We ran PBEsol on Hf$_{2}$TaNi [#123] and found that its elastic stiffness coefficient c$_{13}$ is 148.4 GPa, its elastic stiffness coefficient c$_{33}$ is 167.4 GPa, its elastic stiffness coefficient c$_{44}$ is 77.81 GPa, its Hill-averaged Poisson ratio is 0.365, its longitudinal sound speed in the polycrystalline material is 3.958 km/s and its transverse wave speed c$_{T}$ in a polycrystalline solid is 1.827 km/s. When As at the S position (site 4 of 5) in ZrMo$_{3}$S$_{5}$Te$_{3}$ [#156] (substitution level 1/20) is calculated with r²SCAN+D3(BJ), the density of states N(E) averaged over approximately E$_{F}$ ± 0.4 eV is 0.220 states/eV per atom, the spin polarization P close to the Fermi level is 20.13 % and the maximum site-projected spin moment is 0.296 μB. We ran r2SCAN on a neutral vacant Ni site (next to 4 Fe and 8 Ni) in FePd$_{2}$Ni$_{5}$ [#139] (32-atom host supercell) and found that its density of states N(E) averaged over approximately E$_{F}$ ± 0.4 eV is 0.811 states/eV per atom, its spin polarization P close to the Fermi level is -58.00 %, its total spin magnetic moment of the cell is 27.41 μB and its maximum site-projected spin moment is 3.196 μB. We ran optB86b-vdW on the (110) face of Sn$_{3}$Se$_{4}$ [#12] (film thickness 11.5 Å) and found that its electron affinity χ is 4.94 eV. When WMo2VSe8 [Pmm2] is calculated with HSEsol+SOC, the density of states N(E) averaged over approximately E$_{F}$ ± 0.4 eV is 0.208 states/eV per atom. When the (010) face of Pd$_{3}$AgTe [#11] (film thickness 4.7 Å) is calculated with PBEsol, the surface formation energy is 0.95 J m-2. When the (110) surface of HfZr3Pd2 [P4mm] (4.7 Å film) is calculated with PET-MAD-S 1.6 (machine-learned potential), the surface formation energy is 1.77 J m-2. When W at the Pt position in fluorite-type PtSn$_{2}$ (substitution level 1/8) is calculated with AM05, the density of states N(E) averaged over approximately E$_{F}$ ± 0.4 eV is 0.416 states/eV per atom. When Be$_{3}$HgTe$_{3}$S [#160] is calculated with r2SCAN, the transverse wave speed c$_{T}$ in a polycrystalline solid is 2.312 km/s and the θ$_{D}$ from the mean sound velocity is 268.5 K. When a neutral vacant Hf site (site 4 of 4) in ordered HfS$_{0.25}$Se$_{0.25}$Te$_{1.5}$ [#6] (24-atom host supercell) is calculated with B1WC (remark: doubtful), the calculated largest energy gap near the Fermi level is 0.691 eV and the calculated energy gap between occupied and unoccupied states is 0.691 eV. When Nb2Pt2S6TeSe [Cm] is calculated with rVV10, the formation enthalpy is -0.64 eV atom⁻¹. We ran r2SCAN on C substituting for N (next to 6 Mo) in TiMo3N4 [P63/mmc] (12.5% C) and found that its a is 5.725 Å, its length of lattice vector c is 5.608 Å, its mean distance between the dopant and its 6 nearest neighbours is 2.149 Å and its relative change in volume per atom is 0.704 %.